Simulation summary

## single Co adatom on bare rutile TiO2(110)
transition-state theory on PBEsol with r2SCAN+rVV10's prefactor results
remark: the same calculation in r2SCAN+rVV10 missed its lab check on barriers; the adatom is metastable, as it's lower once it enters or rearranges the surface; depends on the slab's thickness
rate per path of hopping in the second easiest direction (25 °C): 9.9e-06 s⁻¹
rate per path of hopping in the second easiest direction (100 °C): 0.040 s⁻¹
rate per path of hopping in the second easiest direction (250 °C): 510 s⁻¹
rate per path of hopping in the second easiest direction (400 °C): 97000 s⁻¹

## gas-phase proton-transfer reaction W(CH$_3$)$_6$ + HBr → W(CH$_3$)$_5$Br + CH$_4$
PW6B95-D3(BJ)//ωB97X-D3(BJ) results
remark: the same calculation in ωB97M-V missed its lab check on transition metals' reaction enthalpies
reaction enthalpy at 298 K: -162.0 kJ/mol